Task: estimate the TM result for P on the S site (site 3 of 3) in In2Sb2S3Te3 [R3m, rhombohedral] (1/12 substitution).
Answer: calculated largest energy gap near the Fermi level 0.334 eV and calculated HOMO-LUMO energy gap ΔEHL 0.000 eV

Q: What does r²SCAN give for the (0 1 0) face of calcium aluminum oxide (CaAl2O4) [P21/m, monoclinic] (7.5 Å thick film)?
A: The calculated direct gap Eg,dir is 4.595 eV.

Q: What does HISS give for a neutral Ga vacancy defect in calcium gallium germanide (Ca5GaGe2) [I4/mcm, tetragonal] (calculated in a cell of 32 atoms)?
A: The DOS within ~0.4 eV of EF is 0.405 states/eV per atom.

Task: estimate the GGA-PBEsol result for the (1 0 0) face of lanthanum copper oxide (La2Cu2O5) [C2/m, monoclinic] (12.2 Å thick film).
Answer: DOS within ~0.2 eV of EF 0.276 states/eV per atom